Calculated properties

## non-crystalline Ga2O3, O atom (bonded to 3 Ga at 1.83 to 1.91 Å), defect-free, quenched sample 8
r2SCAN with semicore states results
remark: such values missed their lab check; a learned potential made the glass
oxygen-17 quadrupolar coupling C_Q: 5.75 MHz

## amorphous 10:1:1 indium-gallium-zinc oxide, O atom (bonded to 4 In at 2.10 to 2.32 Å), defect-free, quenched sample 6
r2SCAN with semicore states results
remark: such values missed their lab check; a learned potential made the glass
oxygen-17 quadrupolar coupling C_Q: -2.27 MHz

## a-InGaO (In:Ga = 2:1), O atom (bonded to 4 In; 3.97 Å from the defect) at an O vacancy holding one H (charge +1; as H on metal; the missing O was bonded to 2 In and 1 Ga; nearest metals Ga at 1.9 Å, In at 2.1 Å, In at 2.7 Å, In at 3.3 Å and In at 3.5 Å)
HSE06 on r2SCAN geometries results
remark: such values missed their lab check; a learned potential made the glass
oxygen-17 quadrupolar coupling C_Q: 3.32 MHz

## amorphous 5:1:6 indium-gallium-zinc oxide, O atom (bonded to 2 In and 2 Zn; 3.37 Å from the defect) at an O vacancy (charge 0; the missing O was bonded to 1 In and 2 Zn; nearest metals In at 1.3 Å, Zn at 1.7 Å, Zn at 2.7 Å, Zn at 2.8 Å and Zn at 3.2 Å)
r2SCAN results
remark: such values missed their lab check; a learned potential made the glass; includes a lasting rearrangement of the glass
oxygen-17 quadrupolar coupling C_Q: 1.35 MHz
asymmetry parameter η of the electric field gradient tensor: 0.35

## amorphous 1:1:2 indium-gallium-zinc oxide, O atom (bonded to 3 In and 1 Zn; to 3 In without the defect; 3.35 Å from the defect) at interstitial H (charge -1; as a hydroxyl; nearest metals Zn at 2.5 Å, Zn at 2.6 Å, Ga at 2.7 Å, In at 2.9 Å and Zn at 3.0 Å)
LAK on r2SCAN geometries results
remark: such values missed their lab check; a learned potential made the glass; metals trap two of the electrons, and in HSE06 such forms are almost never as stable as charge +1; includes a lasting rearrangement of the glass
oxygen-17 quadrupolar coupling C_Q: 1.88 MHz

## a-InZnO (In:Zn = 1:2), O atom (bonded to 2 In and 1 Zn; 2.59 Å from the defect) at an O vacancy holding one H (charge -1; as H on metal; the missing O was bonded to 3 In and 1 Zn; nearest metals In at 2.2 Å, In at 2.2 Å, Zn at 2.3 Å, In at 2.3 Å and In at 3.1 Å)
LAK on r2SCAN geometries results
remark: such values missed their lab check; a learned potential made the glass; it may ionize in a larger cell; metals trap two of the electrons, and in HSE06 such forms are almost never as stable as charge +1
oxygen-17 quadrupolar coupling C_Q: 4.47 MHz

## a-GaZnO (Ga:Zn = 1:5), O atom (bonded to 1 Ga and 3 Zn; 2.77 Å from the defect) at an O vacancy holding two H (charge 0; as two H on metals; the missing O was bonded to 1 Ga and 3 Zn; nearest metals Zn at 1.6 Å, Ga at 2.0 Å, Zn at 2.2 Å, Zn at 2.3 Å and Ga at 3.3 Å)
r2SCAN results
remark: such values missed their lab check; a learned potential made the glass
oxygen-17 quadrupolar coupling C_Q: 3.01 MHz
asymmetry parameter η of the electric field gradient tensor: 0.41

## amorphous In-Ga-Zn oxide (In:Ga:Zn = 3:2:1), O atom (bonded to 2 In, 1 Ga and 1 Zn at 2.07 to 2.16 Å), defect-free, quenched sample 3
LAK on r2SCAN geometries results
remark: such values missed their lab check; a learned potential made the glass
oxygen-17 quadrupolar coupling C_Q: 2.48 MHz

## amorphous 5:1:3 indium-gallium-zinc oxide, O atom (bonded to 2 In and 2 Zn; 3.38 Å from the defect) at an O vacancy (charge +2; the missing O was bonded to 1 In, 1 Ga and 1 Zn; nearest metals Ga at 1.8 Å, Zn at 2.1 Å, In at 2.4 Å, Zn at 3.3 Å and In at 3.4 Å)
r2SCAN results
remark: such values missed their lab check; a learned potential made the glass
oxygen-17 quadrupolar coupling C_Q: 2.50 MHz
asymmetry parameter η of the electric field gradient tensor: 0.35

## a-InGaO (In:Ga = 1:5), O atom (bonded to 3 Ga; 3.39 Å from the defect) at interstitial H (charge +1; as a hydroxyl; nearest metals Ga at 2.3 Å, Ga at 2.5 Å, In at 2.8 Å, Ga at 2.8 Å and In at 3.3 Å)
HSE06 on r2SCAN geometries results
remark: such values missed their lab check; a learned potential made the glass; includes a lasting rearrangement of the glass
oxygen-17 quadrupolar coupling C_Q: 4.18 MHz

## amorphous 2:3:1 indium-gallium-zinc oxide, O atom (bonded to 1 In, 2 Ga and 1 Zn; 3.43 Å from the defect) at interstitial H (charge +1; as a hydroxyl; nearest metals Zn at 2.5 Å, Ga at 2.6 Å, In at 2.6 Å, In at 2.7 Å and In at 2.7 Å)
r2SCAN results
remark: such values missed their lab check; a learned potential made the glass
oxygen-17 quadrupolar coupling C_Q: 2.65 MHz
asymmetry parameter η of the electric field gradient tensor: 0.54

## a-GaZnO (Ga:Zn = 1:2), O atom (bonded to 1 Ga and 3 Zn; 3.37 Å from the defect) at an O vacancy (charge 0; the missing O was bonded to 2 Ga and 1 Zn; nearest metals Zn at 1.5 Å, Ga at 1.9 Å, Ga at 2.4 Å, Zn at 3.2 Å and Zn at 3.4 Å)
r2SCAN results
remark: such values missed their lab check; a learned potential made the glass
oxygen-17 quadrupolar coupling C_Q: 1.95 MHz
asymmetry parameter η of the electric field gradient tensor: 0.44

## a-InZnO (In:Zn = 2:1), O atom (bonded to 4 In; 3.62 Å from the defect) at interstitial H (charge +1; as a hydroxyl; nearest metals Zn at 2.4 Å, In at 2.6 Å, In at 2.8 Å, In at 2.9 Å and In at 3.0 Å)
LAK on r2SCAN geometries results
remark: such values missed their lab check; a learned potential made the glass; the structure isn't a minimum in HSE06
oxygen-17 quadrupolar coupling C_Q: 4.00 MHz

## a-GaZnO (Ga:Zn = 1:1), O atom (bonded to 1 Ga and 2 Zn at 1.81 to 1.96 Å), defect-free, quenched sample 5
r2SCAN with semicore states results
remark: such values missed their lab check; a learned potential made the glass
oxygen-17 quadrupolar coupling C_Q: 4.25 MHz

## non-crystalline InGaZnO4, O atom (bonded to 1 In, 1 Ga and 1 Zn; 2.72 Å from the defect) at an O vacancy with one H 2.2 Å away (charge -1; as H on metal; the missing O was bonded to 1 Ga and 2 Zn; the metals nearest to the vacant site are Zn at 1.6 Å, Ga at 1.7 Å, Zn at 1.7 Å, Zn at 2.7 Å and Zn at 3.3 Å)
HSE06 on r2SCAN geometries results
remark: such values missed their lab check; a learned potential made the glass; it may ionize in a larger cell; metals trap two of the electrons, and in HSE06 such forms are almost never as stable as charge +1
oxygen-17 quadrupolar coupling C_Q: 4.52 MHz

## non-crystalline In2O3, O atom (bonded to 4 In; 3.62 Å from the defect) at interstitial H (charge -1; as a hydroxyl; nearest metals In at 2.5 Å, In at 2.7 Å, In at 2.8 Å, In at 2.9 Å and In at 2.9 Å)
r2SCAN results
remark: such values missed their lab check; a learned potential made the glass; it may ionize in a larger cell; metals trap two of the electrons, and in HSE06 such forms are almost never as stable as charge +1; includes a lasting rearrangement of the glass
oxygen-17 quadrupolar coupling C_Q: 2.02 MHz
asymmetry parameter η of the electric field gradient tensor: 0.62

## amorphous 3:1:1 indium-gallium-zinc oxide, O atom (bonded to 3 In at 2.09 to 2.17 Å), defect-free, quenched sample 6
LAK on r2SCAN geometries results
remark: such values missed their lab check; a learned potential made the glass
oxygen-17 quadrupolar coupling C_Q: 4.86 MHz

## amorphous In-Zn oxide (In:Zn = 1:3), O atom (bonded to 4 Zn at 1.90 to 2.06 Å), defect-free, quenched sample 5
r2SCAN with semicore states results
remark: such values missed their lab check; a learned potential made the glass
oxygen-17 quadrupolar coupling C_Q: 2.03 MHz

## a-InGaO (In:Ga = 1:1), O atom (bonded to 2 In and 1 Ga; 3.65 Å from the defect) at interstitial H (charge +1; as a hydroxyl; nearest metals Ga at 2.4 Å, Ga at 2.5 Å, Ga at 2.5 Å, Ga at 2.6 Å and In at 3.2 Å)
r2SCAN results
remark: such values missed their lab check; a learned potential made the glass
oxygen-17 quadrupolar coupling C_Q: 5.35 MHz
asymmetry parameter η of the electric field gradient tensor: 0.71

## a-GaZnO (Ga:Zn = 5:1), O atom (neighbours Ga at 1.91 Å (which has 4 O), Zn at 2.03 Å (4 O), Ga at 2.13 Å (5 O), Ga at 2.21 Å (5 O); 3.1 Å from the defect) at an O vacancy (charge +2; the missing O was bonded to 2 Ga and 1 Zn; nearest metals Zn at 2.2 Å, Ga at 2.4 Å, Ga at 2.9 Å, Zn at 3.3 Å and Ga at 3.3 Å)
r2SCAN results
remark: such values missed their lab check; a learned potential made the glass; includes a lasting rearrangement of the glass; the sign means little, as η is near 1
oxygen-17 quadrupolar coupling C_Q: 2.62 MHz
asymmetry parameter η of the electric field gradient tensor: 0.90

## amorphous 2:1:2 indium-gallium-zinc oxide, O atom (bonded to 2 In, 1 Ga and 1 Zn; to 2 In and 1 Ga without the defect; 3.61 Å from the defect) at an O vacancy holding one H (charge -1; as H on metal; the missing O was bonded to 3 In and 1 Zn; nearest metals In at 1.8 Å, In at 2.2 Å, Zn at 2.2 Å, In at 2.3 Å and Zn at 3.7 Å)
r2SCAN results
remark: such values missed their lab check; a learned potential made the glass; it may ionize in a larger cell; metals trap two of the electrons, and in HSE06 such forms are almost never as stable as charge +1
oxygen-17 quadrupolar coupling C_Q: 2.79 MHz
asymmetry parameter η of the electric field gradient tensor: 0.20

## a-InGaO (In:Ga = 3:1), O atom (bonded to 3 In and 1 Ga at 2.03 to 2.40 Å), defect-free, quenched sample 5
r2SCAN with semicore states results
remark: such values missed their lab check; a learned potential made the glass
oxygen-17 quadrupolar coupling C_Q: -2.93 MHz

## a-GaZnO (Ga:Zn = 2:1), O atom (bonded to 2 Ga and 2 Zn; 3.08 Å from the defect) at an O vacancy with one H 3.6 Å away (charge -1; as H on metal; the missing O was bonded to 2 Ga and 1 Zn; the metals nearest to the vacant site are Ga at 1.5 Å, Ga at 1.6 Å, Zn at 2.1 Å, Ga at 3.2 Å and Ga at 3.2 Å)
HSE06 on r2SCAN geometries results
remark: such values missed their lab check; a learned potential made the glass; metals trap two of the electrons; includes a lasting rearrangement of the glass
oxygen-17 quadrupolar coupling C_Q: -3.10 MHz

## amorphous 1:2:1 indium-gallium-zinc oxide, O atom (of a hydroxyl; neighbours Zn at 1.98 Å (which has 4 O), Zn at 2.07 Å (4 O); H at 0.974 Å; 0.97 Å from the defect) at interstitial H (charge -1; as a hydroxyl; nearest metals Zn at 2.5 Å, Zn at 2.5 Å, Ga at 2.6 Å, Ga at 2.6 Å and Ga at 2.9 Å)
HSE06 on r2SCAN geometries results
remark: such values missed their lab check; a learned potential made the glass; metals trap two of the electrons, and in HSE06 such forms are almost never as stable as charge +1; includes a lasting rearrangement of the glass
oxygen-17 quadrupolar coupling C_Q: -4.19 MHz
asymmetry parameter η of the electric field gradient tensor: 0.59

## amorphous In-Zn oxide (In:Zn = 1:5), O atom (bonded to 1 In and 3 Zn; 3.57 Å from the defect) at an O vacancy holding one H (charge -1; as H on metal; the missing O was bonded to 2 In and 1 Zn; nearest metals In at 1.7 Å, Zn at 1.8 Å, In at 2.6 Å, Zn at 2.8 Å and In at 3.0 Å)
HSE06 on r2SCAN geometries results
remark: such values missed their lab check; a learned potential made the glass; it may ionize in a larger cell; metals trap two of the electrons, and in HSE06 such forms are almost never as stable as charge +1
oxygen-17 quadrupolar coupling C_Q: -3.27 MHz

## amorphous 1:3:2 indium-gallium-zinc oxide, O atom (bonded to 3 Ga; 3.52 Å from the defect) at interstitial H (charge +1; as a hydroxyl; nearest metals Ga at 2.3 Å, Ga at 2.4 Å, Zn at 2.5 Å, Zn at 2.9 Å and Ga at 3.1 Å)
LAK on r2SCAN geometries results
remark: such values missed their lab check; a learned potential made the glass; includes a lasting rearrangement of the glass; the sign means little, as η is near 1
oxygen-17 quadrupolar coupling C_Q: -3.87 MHz

## a-InGaO (In:Ga = 1:2), O atom (bonded to 3 In and 1 Ga; 3.81 Å from the defect) at an O vacancy (charge 0; the missing O was bonded to 3 Ga; nearest metals Ga at 1.5 Å, Ga at 1.5 Å, Ga at 2.4 Å, Ga at 3.0 Å and Ga at 3.0 Å)
HSE06 on r2SCAN geometries results
remark: such values missed their lab check; a learned potential made the glass; the sign means little, as η is near 1
oxygen-17 quadrupolar coupling C_Q: -1.93 MHz

## a-InZnO (In:Zn = 5:1), O atom (bonded to 3 In and 1 Zn; 3.25 Å from the defect) at interstitial H (charge -1; as H on metal; nearest metals Zn at 1.7 Å, In at 2.2 Å, In at 2.4 Å, Zn at 3.1 Å and In at 3.1 Å)
LAK on r2SCAN geometries results
remark: such values missed their lab check; a learned potential made the glass; usually not the lowest form at this charge; includes a lasting rearrangement of the glass
oxygen-17 quadrupolar coupling C_Q: -1.09 MHz

## amorphous 1:1:4 indium-gallium-zinc oxide, O atom (bonded to 4 Zn; 3.11 Å from the defect) at interstitial H (charge -1; as H on metal; nearest metals Zn at 1.6 Å, Zn at 1.8 Å, Zn at 2.7 Å, Zn at 3.0 Å and Ga at 3.1 Å)
HSE06 on r2SCAN geometries results
remark: such values missed their lab check; a learned potential made the glass; usually not the lowest form at this charge
oxygen-17 quadrupolar coupling C_Q: -2.82 MHz

## amorphous 4:1:1 indium-gallium-zinc oxide, O atom (bonded to 3 In and 1 Ga; 3.70 Å from the defect) at interstitial H (charge +1; as a hydroxyl; nearest metals In at 2.4 Å, In at 2.6 Å, In at 2.7 Å, Ga at 2.8 Å and Ga at 2.8 Å)
LAK on r2SCAN geometries results
remark: such values missed their lab check; a learned potential made the glass; includes a lasting rearrangement of the glass
oxygen-17 quadrupolar coupling C_Q: 2.75 MHz

## amorphous In-Ga-Zn oxide (In:Ga:Zn = 3:1:2), O atom (bonded to 3 In and 1 Zn; 3.45 Å from the defect) at an O vacancy holding one H (charge -1; as H on metal; the missing O was bonded to 1 In and 2 Zn; nearest metals Zn at 1.8 Å, Zn at 2.0 Å, In at 2.1 Å, In at 3.3 Å and Ga at 3.4 Å)
HSE06 on r2SCAN geometries results
remark: such values missed their lab check; a learned potential made the glass; it may ionize in a larger cell; metals trap two of the electrons, and in HSE06 such forms are almost never as stable as charge +1
oxygen-17 quadrupolar coupling C_Q: -1.82 MHz

## amorphous 2:1:3 indium-gallium-zinc oxide, O atom (bonded to 2 In and 2 Zn; 2.54 Å from the defect) at an O vacancy (charge 0; the missing O was bonded to 3 In and 1 Zn; nearest metals In at 1.9 Å, Zn at 2.3 Å, In at 2.4 Å, In at 2.5 Å and Zn at 2.8 Å)
HSE06 on r2SCAN geometries results
remark: such values missed their lab check; a learned potential made the glass; it may ionize in a larger cell
oxygen-17 quadrupolar coupling C_Q: 2.08 MHz